Task: estimate the r2SCAN result for an As atom occupying a N lattice site (site 4 of 6) in W6NbCN6 in P3m1 (with 16.7% arsenic).
Answer: electronic DOS in a window of about ±0.4 eV centered on the Fermi energy 0.395 states/eV per atom

Q: What does r2SCAN give for a neutral Cu-site vacancy in Cu2MgSbS4 in I-42m (32-atom supercell)?
A: The electronic DOS in a window of about ±0.4 eV centered on the Fermi energy is 0.302 states/eV per atom.

Task: estimate the PBEsol result for W6Mo3Cr3C7N5 in P1.
Answer: electronic DOS in a window of about ±0.4 eV centered on the Fermi energy 0.326 states/eV per atom and formation energy referenced to the P-62m phases of W2MoCrN4 and W2MoCrC4 -49.48 meV atom⁻¹

Q: What does PBEsol give for BiSn5Cu4Au2 in P3m1?
A: The electronic DOS in a window of about ±0.4 eV centered on the Fermi energy is 0.362 states/eV per atom.

Q: What does vdW-DF3-opt2 give for Al substituting for Sn (site 3 of 3) in Sn3Ge5 in Cm (1 in 12)?
A: The electronic DOS in a window of about ±0.4 eV centered on the Fermi energy is 0.138 states/eV per atom.

Q: What does HSE06 give for Sn substituting for Si in Sc3SiC in Pm-3m (1 in 7)?
A: The electronic DOS in a window of about ±0.4 eV centered on the Fermi energy is 0.378 states/eV per atom.

Q: What does LDA give for a neutral Ge antisite on the Si site in ordered TiSi0.5Ge1.5 in C222 (36-atom supercell)?
A: The electronic DOS in a window of about ±0.4 eV centered on the Fermi energy is 0.396 states/eV per atom.

Q: What does BEEF-vdW give for a neutral Zr antisite on the Sb site in AlZr4C2Sb in P-6m2 (32-atom supercell)?
A: The electronic DOS in a window of about ±0.4 eV centered on the Fermi energy is 0.514 states/eV per atom.

Q: What does rVV10 give for a Nb atom occupying a W lattice site in W2OF8 in C2/m (1 out of 6)?
A: The electronic DOS in a window of about ±0.4 eV centered on the Fermi energy is 0.513 states/eV per atom.

Task: estimate the r2SCAN+SOC result for a Mo atom occupying a W lattice site in CrB-type tungsten monoboride (1 out of 14).
Answer: electronic DOS in a window of about ±0.4 eV centered on the Fermi energy 0.360 states/eV per atom

Task: estimate the r2SCAN+rVV10 result for Pd6ScGe2 in P-62m.
Answer: electronic DOS in a window of about ±0.4 eV centered on the Fermi energy 0.301 states/eV per atom

Q: What does r2SCAN give for Ta2Zr4C5 in C2/m?
A: The electronic DOS in a window of about ±0.4 eV centered on the Fermi energy is 0.279 states/eV per atom.

Task: estimate the r2SCAN result for a neutral vanadium-site vacancy in VZrSe4 in P21 (24-atom supercell).
Answer: electronic DOS in a window of about ±0.4 eV centered on the Fermi energy 0.428 states/eV per atom, spin polarisation near the Fermi level 15.47 %, total spin magnetic moment of the cell 1.42 Bohr magnetons and maximum local spin moment 1.430 Bohr magnetons

Task: estimate the v2-sregTM result for Te3P4 in C2/m.
Answer: electronic DOS in a window of about ±0.4 eV centered on the Fermi energy 0.262 states/eV per atom

Task: estimate the MS0 result for NiBiF6 in R-3.
Answer: electronic DOS in a window of about ±0.4 eV centered on the Fermi energy 0.252 states/eV per atom and maximum local spin moment 1.300 Bohr magnetons

Q: What does r2SCAN+rVV10 give for W substituting for Mo (site 1 of 3) in Mo3VS3Te5 in P1 (1 in 6)?
A: The electronic DOS in a window of about ±0.4 eV centered on the Fermi energy is 0.311 states/eV per atom.

Task: estimate the PBEsol result for WMo2V8Hf in P3m1.
Answer: electronic DOS in a window of about ±0.4 eV centered on the Fermi energy 0.784 states/eV per atom and formation energy referenced to the P3m1 phases of HfV8W3 and HfV8Mo3 -0.983 meV atom⁻¹

Task: estimate the OFR2 result for a neutral Pd antisite on the Se site in Pd2Se3 in R-3c (30-atom supercell).
Answer: electronic DOS in a window of about ±0.4 eV centered on the Fermi energy 0.541 states/eV per atom

Task: estimate the WC result for Ga substituting for Al (site 4 of 5) in Ag2Cu5Al5 in P3m1 (20% Ga).
Answer: electronic DOS in a window of about ±0.4 eV centered on the Fermi energy 0.308 states/eV per atom

Q: What does GAM give for Zn substituting for Al (8-fold site) in RuRh2Al3 in P4/mmm (1 in 12)?
A: The electronic DOS in a window of about ±0.4 eV centered on the Fermi energy is 0.386 states/eV per atom.

Task: estimate the r2SCAN result for a neutral Ga self-interstitial in GaPt2Si in P21/m (32-atom supercell).
Answer: electronic DOS in a window of about ±0.4 eV centered on the Fermi energy 0.205 states/eV per atom

Q: What does r2SCAN give for a neutral Pt antisite on the Mg site in ZnCuPtY3Mg3 in P3 (27-atom supercell)?
A: The electronic DOS in a window of about ±0.4 eV centered on the Fermi energy is 0.714 states/eV per atom.

Q: What does r2SCAN+SOC give for a Sn atom occupying a Si lattice site in ZnCaSi in P63/mmc (with 25% tin)?
A: The electronic DOS in a window of about ±0.4 eV centered on the Fermi energy is 0.265 states/eV per atom.

Task: estimate the PBEsol result for a Mg atom occupying a Pt lattice site in L12-ordered Pt3Co (1 out of 24).
Answer: electronic DOS in a window of about ±0.4 eV centered on the Fermi energy 1.270 states/eV per atom, spin polarisation near the Fermi level -46.22 % and maximum local spin moment 1.885 Bohr magnetons

Q: What does r2SCAN give for a neutral N interstitial in Pd8Ti in I4/mmm (27-atom supercell)?
A: The electronic DOS in a window of about ±0.4 eV centered on the Fermi energy is 0.841 states/eV per atom.

Q: What does PBEsol give for a neutral Cu vacancy in Pt9Cu3B5 in P-62m (34-atom cell)?
A: The electronic DOS in a window of about ±0.4 eV centered on the Fermi energy is 0.268 states/eV per atom.

Task: estimate the optB88-vdW result for Ga substituting for Ge (site 3 of 4) in SnGe2Si4 in P1 (1 in 8).
Answer: electronic DOS in a window of about ±0.4 eV centered on the Fermi energy 0.091 states/eV per atom

Task: estimate the LDA result for Pd5Ti3 in P4/mmm.
Answer: electronic DOS in a window of about ±0.4 eV centered on the Fermi energy 0.820 states/eV per atom

Q: What does r2SCAN+SOC give for Ag4Cu2Al7In in Pm (close pair)?
A: The electronic DOS in a window of about ±0.4 eV centered on the Fermi energy is 0.321 states/eV per atom.

Task: estimate the HSE06 result for CuPSe in Pnma.
Answer: electronic DOS in a window of about ±0.4 eV centered on the Fermi energy 0.094 states/eV per atom

Q: What does PBEsol give for an In atom occupying a Mg lattice site (next to 2 Au, 8 Mg and 2 Pd) in Au2PdMg8 in Immm (1 out of 32)?
A: The electronic DOS in a window of about ±0.4 eV centered on the Fermi energy is 0.330 states/eV per atom.

Q: What does r2SCAN give for Lu2Ru2O7 in Fd-3m?
A: The electronic DOS in a window of about ±0.4 eV centered on the Fermi energy is 0.226 states/eV per atom, the spin polarisation near the Fermi level is -96.34 % and the maximum local spin moment is 1.361 Bohr magnetons.